First-principles data

| Formula | Symmetry | System | Method | Remark | Directionally averaged hole effective mass (harmonic mean) [m_e] |
|---|---|---|---|---|---|
| MgZn5O6 | P3m1 | -1% biaxial strain in the (0001) plane | PBE | - | 0.681 |
| triclinic LaB2O4Cl | No. 2 | under 12 GPa | r2SCAN | doubtful | 2.238 |